| formula | symmetry | case | method | remark | result | measured |
|---|---|---|---|---|---|---|
| Gd3AlO (gadolinium aluminum oxide) | P-4m2, no. 115 | at 6 GPa | r²SCAN+SOC | - | calculated VBM–CBM gap 0.00 eV | - |
| CsMg2Zn2As3 | Pmmm | - | SevenNet-l3i5 (machine-learned potential) | - | formation energy from the elements -0.49 eV/atom | - |
| Ag-Ni-Sn compound Ag5NiSn2 | R3m, no. 160 | - | GGA-PBEsol | - | density of electronic states g(E) within roughly 0.2 eV on either side of the Fermi level 0.360 states/eV per atom | - |
| hafnium monosilicide (HfSi) | F-43m, no. 216 | - | GGA-PBEsol | - | formation energy from the elements 0.60 eV/atom | HfSi (Pnma): formation enthalpy = -142.26 kJ/mol |
| Rb2AuBr7 (rubidium gold bromide) | I4/mmm, no. 139 | - | vdW-DF-C09 | doubtful | directional harmonic mean hole mass ⟨1/mh*⟩⁻¹ 0.807 m₀ | - |
| MnAl2 | P4/mmm | spins 120° spiral | GGA-PBEsol | - | a 4.220 angstrom; cell parameter along the c axis 2.593 angstrom; density 3.916 g/cm3; average nearest-neighbour interatomic distance 2.476 angstrom | - |
| Ti-Ni-Al compound TiNi4Al3 | I4/mmm, no. 139 | - | AM05 | - | density of electronic states g(E) within roughly 0.2 eV on either side of the Fermi level 0.429 states/eV per atom | - |
| V-W-Cr compound V2WCr2 | R-3m, no. 166 | - | RPA@r²SCAN | - | formation energy from the elements -0.04 eV/atom | - |
| Gd2CN2O2 | P-3m1, no. 164 | - | GGA-PBEsol | - | volume per atom 14.2 Å3/atom | - |
| C2N2Se3 | Pnma, no. 62 | at 1 GPa | DFT-LDA | - | directional harmonic mean hole mass ⟨1/mh*⟩⁻¹ 0.841 m₀ | - |
| Sc-Sn compound Sc5Sn4 | C2/m, no. 12 | - | PET-MAD-S 1.6 (machine-learned potential) | - | GH 43.74 GPa; modulus of elasticity (Hill average) 109.0 GPa; Poisson's ratio (Voigt–Reuss–Hill average) 0.246; aggregate compressional wave velocity VP 4.785 km/s; transverse acoustic velocity vT in polycrystalline form 2.778 km/s; elastic-constant Debye temperature TD 323.8 K | - |
| TlCrO2Cl2 | Pmm2, no. 25 | spins ferromagnetic | HSE | - | total magnetic moment per atom 0.50 μ_B/atom | - |
| PdPbF6 (palladium lead fluoride) | R-3m, no. 166 | - | PET-MAD-S 1.6 (machine-learned potential) | - | bulk elastic modulus 66 GPa | - |
| PdAgSn6 | R-3 | - | MACE-MPA-0 (machine-learned potential) | - | formation energy from the elements -0.07 eV/atom | - |
| Sr-Pd-Sn compound SrPdSn2 | Pnma, no. 62 | - | GGA-PBEsol | doubtful | density of electronic states g(E) within roughly 0.4 eV on either side of the Fermi level 0.414 states/eV per atom | - |
| Zr3PtNiZnAl3 | P-6 | - | GGA-PBEsol | - | bulk elastic modulus 143 GPa | - |
| Sn2Pb3Se3Te2 | R-3m, no. 166 | - | GGA-PBEsol | - | volume per atom 29.4 Å3/atom | - |
| TiCoGe (titanium cobalt germanide) | P63mc, no. 186 | - | GGA-PBEsol | - | density of electronic states g(E) within roughly 0.2 eV on either side of the Fermi level 1.011 states/eV per atom; GH 66.15 GPa; modulus of elasticity (Hill average) 175.3 GPa; relative energy vs. the P-62m polymorph 36.36 meV atom⁻¹; Poisson's ratio (Voigt–Reuss–Hill average) 0.325; aggregate compressional wave velocity VP 5.900 km/s | - |
| Pd6AuCu | P4/mmm | -2.4% uniaxial strain along [001] | r²SCAN | - | volume per atom 14.8 Å3/atom | - |
| TaPt2Se4Te2 | Cm, no. 8 | - | rev-vdW-DF2 | - | mean Ta-site bond distance (CN = 8) 2.769 angstrom | - |
| Zr3Co2Cu | P4/mmm | - | TM | doubtful: it includes the strain energy of another functional's geometry | formation energy from the elements -0.20 eV/atom | - |
| U-Cu compound UCu5 | F-43m, no. 216 | - | LDA+SOC | - | formation energy from the elements 0.11 eV/atom | - |
| chromium tritelluride (CrTe3) | P21/m, no. 11 | - | HSE | - | calculated VBM–CBM gap 0.00 eV | CrTe3 (P21/c): band gap = 0.9 eV (monolayer, film, approximate, MBE-grown) |
| Ag-Cu compound AgCu8 | P-31m, no. 162 | - | MACE-MPA-0 (machine-learned potential) | - | volume per atom 12.8 Å3/atom | - |